First-principles data

0.25 ML O(fcc)/Ir(111)-(2×2), surface O atom (bonded to Ir, and to Ta of the adsorbate; 0.7 Å above the adsorbate-free surface's top heavy atom) beside intact adsorbed TaF5, areal coverage of 0.98 per square nanometer by r2SCAN ΔSCF on r2SCAN+rVV10 geometries (remark: its lab check passed, but had no case like this; a bond of the surface opens) => BE(O 1s) relative to the Fermi edge with single-line experimental calibration 529.16 eV
GaN(0001), with OH on three in four of the top Ga atoms and H2O on the rest, surface O atom (bonded to 2 H and Ga; donating 2 H bonds to O; level with the adsorbate-free surface's top heavy atom) beside reacted hexafluoroacetylacetone (enol) (split into C5HF6O2 (with no bond to the surface) and H (on O)), coverage 0.95 per nm² by PBEsol ΔSCF on r2SCAN+rVV10 geometries (remark: its lab check passed, but had no case like this; the slab has an unscreened polarization field; the surface is metastable, as it has a lower form; the slab's own field lowers the top's lines by roughly 0.2 eV against the substrate's; other products may be lower) => O 1s core-level binding energy (CLBE, from the surface's pre-adsorption vacuum level, aligned to one measured peak) 537.45 eV
hydroxylated α-Al2O3 (0001) facet with bridge-bonded OH at a surface concentration of 15.3/nm², O atom (in a molecule with no bond to the surface; bonded to H and P; donating an H bond to O; one of 2 alike) of intact adsorbed BuPO3H2, areal coverage of 0.73 per square nanometer by PBEsol ΔSCF on r2SCAN+rVV10 geometries (remark: its lab check passed, but had no case like this) => O 1s core-level binding energy (CLBE, from the surface's pre-adsorption vacuum level, aligned to one measured peak) 536.70 eV, O 1s core-level shift with respect to the substrate line 2.36 eV
amorphous HfO2 bearing 6.7 OH groups per square nanometer, surface O atom (bonded to H and 2 Hf, and to Hf of the adsorbate; 1.1 Å below the adsorbate-free surface's top heavy atom) beside the adsorbed product of the step O-Hf(NEtMe)3* + H2O → O-Hf(NEtMe)2(OH)* + HNEtMe (earlier: Hf(NEtMe)4 binds at O-H and loses NEtMe as HNEtMe), areal coverage of 0.84 per square nanometer by HSE06 ΔSCF on r2SCAN+rVV10 geometries (remark: its lab check passed, but had no case like this; one small patch, and a learned potential made the glass; the product may have lower forms) => O 1s core-level binding energy (CLBE, from the surface's pre-adsorption vacuum level, aligned to one measured peak) 536.75 eV, O 1s core-level shift with respect to the substrate line 2.40 eV
bare C54-TiSi2(001), O atom (in C3CoO3; bonded to C) of reacted Co(CO)3(NO) (split into C3CoO3 (on Si and Ti), N (on Si and Ti) and O (on Si and Ti)), coverage 0.64 per nm² by r2SCAN ΔSCF on r2SCAN+rVV10 geometries (remark: its lab check passed, but had no case like this; the thin slab distorts; the surface is metastable, as it has a lower form; other products may be lower) => BE(O 1s) relative to the Fermi edge with single-line experimental calibration 532.63 eV
GaN with Si3N4 films on its polar faces, added O atom (bonded to 1 H at 0.96 Å and 1 Si at 1.64 Å with an angle of 122°; 1.2 Å into the amorphous Si3N4 from the interface at the N face (000-1) of GaN) at a Si dangling bond (backed by three N) with added OH (charge 0; 1.4 Å into the amorphous Si3N4 from the interface at the N face (000-1) of GaN) in a stack by PBEsol ΔSCF on HSE06 geometries (remark: atoms' shifts narrowly missed their lab check; one small model of the interface) => oxygen 1s core-electron binding energy (ref. GaN VBM, single-line experimental calibration) 530.62 eV
OH/H-terminated Ge(100)-(2×1) (one of each per dimer, all OH on the same side of the dimer row), O atom (in C5H2F6O2; bonded to C, and to Ge of the surface; accepting an H bond from O) of reacted hexafluoroacetylacetone (enol) (turned into C5H3F6O3 (with OH from the slab, on Ge)), areal coverage of 0.78 per square nanometer by HSE06 ΔSCF on r2SCAN+rVV10 geometries (remark: its lab check passed, but had no case like this; other products may be lower) => O 1s core-level binding energy (CLBE, from the surface's pre-adsorption vacuum level, aligned to one measured peak) 536.35 eV
hydroxylated (111) surface of MgO with a bridging OH coverage of 13.1 nm⁻², surface O atom (bonded to H and 3 Mg, and to C of the adsorbate; donating an H bond to O; 0.3 Å above the adsorbate-free surface's top heavy atom) beside intact adsorbed CF2, areal coverage of 1.09 per square nanometer by HSE06 ΔSCF on r2SCAN+rVV10 geometries (remark: its lab check passed, but had no case like this; at best metastable, as a reacted form is lower) => O 1s core-level binding energy (CLBE, from the surface's pre-adsorption vacuum level, aligned to one measured peak) 535.96 eV, O 1s core-level shift with respect to the substrate line 3.87 eV
amorphous SiO2 bearing 4.1 OH groups per square nanometer, surface O atom (bonded to H and Si, and to Al of the adsorbate; donating an H bond to O; 0.9 Å below the adsorbate-free surface's top heavy atom) beside the adsorbed product of the step O-H* + AlMe2(OiPr) → O-AlMe(OiPr)* + CH4, areal coverage of 0.69 per square nanometer by r2SCAN ΔSCF on r2SCAN+rVV10 geometries (remark: its lab check passed, but had no case like this; one small patch, and a learned potential made the glass; the surface is metastable, as it has a lower form; the product may have lower forms) => O 1s core-level binding energy (CLBE, from the surface's pre-adsorption vacuum level, aligned to one measured peak) 539.75 eV, O 1s core-level shift with respect to the substrate line 1.54 eV, initial-state term of ΔE_B(O 1s) relative to the substrate line 1.24 eV, core-hole screening contribution to the O 1s BE shift relative to the substrate signal 0.30 eV
bare (111)-oriented aluminum surface, O atom (in C4O4W; bonded to C; one of 4 alike) of the adsorbed product of the step W(CO)5* → W(CO)4* + CO* (earlier: W(CO)6 dissociates at its bond to CO), areal coverage of 0.91 per square nanometer by PBEsol ΔSCF on r2SCAN+rVV10 geometries (remark: its lab check passed, but had no case like this; the product may have lower forms; a charge-transfer final state, so the main line may lie higher) => BE(O 1s) relative to the Fermi edge with single-line experimental calibration 532.35 eV
bare Rh(111), O atom (in CO; bonded to C; O-C 1.18 Å) of reacted Cr(CO)6 (split into C4CrO4 (on Rh) and 2 × CO (on Rh)), coverage 1.01 per nm² by RPBE ΔSCF on r2SCAN+rVV10 geometries (remark: its lab check passed, but had no case like this; other products may be lower) => BE(O 1s) relative to the Fermi edge with single-line experimental calibration 530.38 eV
hydroxylated wurtzite ZnO(0001), with 5.6 bridging OH per nm², surface O atom (bonded to Zn, and to Si of the adsorbate; 0.1 Å above the adsorbate-free surface's top heavy atom) beside the adsorbed product of the step O-H* + SiH(NMe2)3 → O-SiH(NMe2)2* + HNMe2, coverage 0.92 per nm² by r2SCAN ΔSCF on r2SCAN+rVV10 geometries (remark: its lab check passed, but had no case like this; the slab has an unscreened polarization field; the slab's own field lowers the top's lines by roughly 0.2 eV against the substrate's; the product may have lower forms) => O 1s core-level binding energy (CLBE, from the surface's pre-adsorption vacuum level, aligned to one measured peak) 533.76 eV, O 1s core-level shift with respect to the substrate line 0.48 eV, initial-state term of ΔE_B(O 1s) relative to the substrate line -0.07 eV
hydroxylated (0001) surface of hexagonal La2O3 with 10.0 OH groups per nm², surface O atom (bonded to H and 2 La; accepting an H bond from O, donating an H bond to O; 0.4 Å below the adsorbate-free surface's top heavy atom) beside the adsorbed product of the step OH* + H2O2 → OOH* + H2O, areal coverage of 0.83 per square nanometer by PBEsol ΔSCF on r2SCAN+rVV10 geometries (remark: its lab check passed, but had no case like this; one of several forms of this termination; the surface is metastable, as it has a lower form; the product may have lower forms; a little less sure, as it converged slowly) => O 1s core-level binding energy (CLBE, from the surface's pre-adsorption vacuum level, aligned to one measured peak) 534.46 eV
bare (110)-oriented molybdenum surface, O atom (bonded to C and Hf, and to Mo of the surface; one of 3 alike) of intact adsorbed Hf(OiPr)4, areal coverage of 0.65 per square nanometer by r2SCAN ΔSCF on r2SCAN+rVV10 geometries (remark: its lab check passed, but had no case like this) => BE(O 1s) relative to the Fermi edge with single-line experimental calibration 531.36 eV
β-Ga2O3 (010) surface without adsorbates, surface O atom (bonded to 2 Ga, and to Hf of the adsorbate; 0.1 Å below the adsorbate-free surface's top heavy atom) beside intact adsorbed HfCl4, areal coverage of 0.73 per square nanometer by PBEsol ΔSCF on r2SCAN+rVV10 geometries (remark: its lab check passed, but had no case like this; the surface is metastable, as it has a lower form; at best metastable, as a reacted form is lower; a bond of the surface opens) => O 1s core-level binding energy (CLBE, from the surface's pre-adsorption vacuum level, aligned to one measured peak) 536.84 eV, O 1s core-level shift with respect to the substrate line 0.42 eV
TiN(111) slab capped by a complete O plane in place of the next N plane, with one O–H bond per three capping O atoms, surface O atom (bonded to 3 Ti; accepting an H bond from N; 0.1 Å below the adsorbate-free surface's top heavy atom; one of 3 alike) beside reacted Hf(NMe2)4 (turned into C8H27HfN4 (with H3 from the slab, on O)), areal coverage of 0.62 per square nanometer by PBEsol ΔSCF on r2SCAN+rVV10 geometries (remark: its lab check passed, but had no case like this; an idealized termination; other products may be lower; the hole is probably overscreened in this small cell) => BE(O 1s) relative to the Fermi edge with single-line experimental calibration 530.61 eV